{"formula": "Ba3Mn2Ge4O14", "sg": "No. 5", "xc": "r2SCAN+U", "C44 [GPa]": 45.8, "C55 [GPa]": 51.5, "C66 [GPa]": 3.6, "C15 [GPa]": 3.1, "C25 [GPa]": -7.8, "C35 [GPa]": 10.9}